Compound; Space group; System; Functional; Paramagnetic DMFT band gap [eV]; Mass enhancement m*/m from DFT+DMFT; Sommerfeld parameter γ per f.u. in dynamical mean-field theory (DMFT) [mJ/(mol K²)]; Maximum persistent local magnetic moment along one axis in the paramagnetic state (DMFT) [Bohr magnetons]; Largest DMFT instantaneous on-site magnetic moment (z component) [Bohr magnetons]
YTi6Cl16; P-3m1, trigonal; double counting: following, kelvin: 600; PBEsol+DMFT at 600 K, paramagnetic; 0.0; 1.9; 108.2; 0.6; 1.57
YFe4B4; P42/n; double counting: fixed, kelvin: 600; PBEsol+DMFT at 600 K with a fixed double counting, paramagnetic; 0.0; 1.6; 53.2; 0.5; 1.80